Computed values

Within PBEsol, the (10-10) facet of Rh2V3Ta3 in R32 (10.0 Å film) is found to have a surface energy of 3.07 J/m². Within HSE06, the point defect Ga_Al (6-fold site) in Al3Cu2 in P-3m1 (1 in 18) is found to have a density of states within about 0.4 eV of the Fermi level of 0.217 states/eV per atom. Within r2SCAN, a (001) film of NiSi (about 11 Å thick) is found to have a work function of 4.44 eV. A (100) slab of In5Hf2 (about 10 Å thick) was studied in HSE06, where its calculated band gap equals 0.00 eV. Within r2SCAN, the (11-20) facet of MoTaN2 in P-3m1 (4.3 Å film) is found to have a work function of 3.92 eV. The point defect Te_Se (6-fold site) in ZrSc6Se8 in I4/mmm (1 in 16) was studied in AM05 (remark: doubtful: it includes the strain energy of another functional's geometry), where its substitution energy equals 1.36 eV. Within r2SCAN+D3(BJ), WNbS3Se in Pm is found to have a volume of 19.3 Å³ per atom. The (110) facet of CoRuMnV in F-43m (8.2 Å film) was studied in LDA (remark: doubtful), where its work function equals 4.79 eV. The point defect Ga_Al in AlZn2AgS4 in I-42m (1 in 4) was studied in HISS, where its calculated widest gap near the Fermi level equals 3.530 eV and its calculated gap between filled and empty levels equals 3.530 eV. Within PBEsol, the (11-20) facet of Zn2BeMgTe4 in P3m1 (8.5 Å film) is found to have a surface energy of 0.27 J/m². Within PBEsol+DMFT, P substituting for N in K2NiPbN6O12 in Fm-3 (1 in 12) is found to have a largest lasting moment of a d shell in the paramagnet of 1.713 μB and a largest instantaneous moment of a d shell of 1.812 μB. V4KCs3N8 in P-4m2 was studied in OFR2, where its volume equals 17.7 Å³ per atom. Within PBEsol, the point defect V_Na (q = 0) in Na2FrSbS4 in I-42m (32-atom cell) (remark: doubtful: the moment doesn't fit the electron count, so bands are partly filled on this k-mesh) is found to have a net spin moment of the cell of 0.879 μB and a largest spin moment on one atom of 0.069 μB. Within r2SCAN+D3(BJ), the point defect Sn_Ga (site 2 of 6) in Ga3P2As in P3m1 (1 in 24) (remark: doubtful: it includes the strain energy of another functional's geometry) is found to have a substitution energy of 1.86 eV. The point defect S_Se (site 3 of 6) in Hf2Se3 in Cc (1 in 24) was studied in PBEsol, where its density of states within about 0.4 eV of the Fermi level equals 0.413 states/eV per atom. Within PBEsol, the point defect Ir_Co (site 2 of 3) in Al5Ni4Co3Ti2 in P4mm (8.33% Ir) is found to have a density of states within about 0.4 eV of the Fermi level of 0.706 states/eV per atom. Within r2SCAN, the point defect V_Sn (q = 0) (site 3 of 3) in Sn5PbSe6 in C2/m (36-atom cell, from the pure elements) (remark: doubtful: the cells may differ in a second way, such as a distortion that only some of them made, so their differences needn't come from the stated change) is found to have a defect formation energy of 0.51 eV. The point defect Cl_S (site 1 of 2) in Cu2MgSiS3Se in Cm (1 in 15) was studied in HSEsol, where its calculated widest gap near the Fermi level equals 1.341 eV, its calculated gap between filled and empty levels equals 1.341 eV, its net spin moment of the cell equals 1 μB and its largest spin moment on one atom equals 0.262 μB. Within r2SCAN, AlY8 in I4/mmm is found to have a density of states within about 0.2 eV of the Fermi level of 1.565 states/eV per atom. The point defect N_O in H2Cu3O2F4 in P21/c (1 in 8) was studied in PBEsol (remark: not the ground state), where its net spin moment of the cell equals 9 μB and its largest spin moment on one atom equals 0.695 μB. The (010) surface of NbVSb4 in Cm (7.2 Å film) was studied in PBEsol, where its surface energy equals 1.38 J/m². The point defect V_B (q = 0) (3-fold site) in KBOC in R3m (60-atom cell) was studied in HSE06+SOC, where its calculated gap between filled and empty levels equals 2.658 eV, its net spin moment of the cell equals 1 μB, its largest spin moment on one atom equals 0.728 μB and its largest orbital moment on one atom, in size equals 0.010 μB. The (100) facet of ZrYGe in P4/nmm (12.4 Å film) was studied in vdW-DF-cx, where its work function equals 2.81 eV. barium zirconate in I4/mcm was studied in HSE06, where its calculated widest gap near the Fermi level equals 4.710 eV and its calculated gap between filled and empty levels equals 4.710 eV. When BaZrO3 (cubic perovskite, Pm-3m) is measured, the band gap is 5.3 eV. Pb2Cs4Cl4IBr3 in Amm2 was studied in LAK (remark: doubtful: it includes the strain energy of another functional's geometry), where its energy of formation equals -1.88 eV per atom. Within WC, Pt substituting for Au in A15 Ta3Au in Pm-3n (1 in 8) is found to have a density of states within about 0.4 eV of the Fermi level of 1.095 states/eV per atom. Within r2SCAN, Be2Si2NAs3 in C2 is found to have a median energy of the optical transitions of 4.973 eV. The point defect V_O (q = 0) (next to 1 Pt and 2 Sn) in a sheet of Pt2SnO6 (27-atom cell) was studied in r2SCAN, where its height between the outermost atoms equals 2.014 Å, its mean outward shift of the defect site's first shell of neighbours equals -0.043 Å and its largest shift of a host atom equals 0.147 Å. Within r2SCAN, the (110) facet of AlGa2Ni3 in P4/mmm (6.1 Å film) is found to have a work function of 4.80 eV. Within LDA, alpha-PdTi is found to have a density of states within about 0.4 eV of the Fermi level of 1.206 states/eV per atom. The point defect Mn_Fe in Fe3Cr3GeAs2 in P31m (1 in 9) was studied in PBEsol (remark: doubtful), where its lattice constant a equals 5.899 Å, its lattice constant c equals 3.679 Å, its mean distance from the doped site to its 12 nearest neighbours equals 2.581 Å and its change in volume per atom equals 0.343 %. The point defect O_F (2-fold site) in Tl2AgNaF6 in R3 (1 in 18) was studied in PBEsol, where its substitution energy equals 2.44 eV.